Computed values

Ni5AgGa4 [P4/mmm] by r²SCAN => reflectance at 450 nm 44 %, reflectance at 550 nm 47 %, reflectance at 633 nm 57 %, reflectance at 650 nm 58 %